Q: What does HSE06 give for Ca3S5O (Imm2) (remark: doubtful: the cell and its end members may not have kept one structure)?
A: The E_mix (ref. CaO₂ and CaS₂, both Immm) is -10.53 meV per atom.